Simulation summary

formula	system	theory	remark	initial-state O 1s binding energy relative to the average for oxygen in the defect-free film [eV]	initial-state O 1s core-level shift (CLS) from the same atom's binding energy in the pristine structure [eV]
amorphous InGaZnO4	O atom (bonded to 1 In, 1 Ga and 2 Zn; 3.53 Å from the defect) at an O vacancy holding one H (charge +1; as H on metal; the missing O was bonded to 1 In, 1 Ga and 1 Zn; nearest metals Ga at 2.0 Å, Zn at 2.0 Å, In at 2.5 Å, Zn at 3.2 Å and In at 3.4 Å)	r²SCAN	not checked against measurements; a learned potential made the glass; without the cell's charged background, about 0.2 eV higher per unit of positive charge; with the core hole its sign may differ	0.37	0.28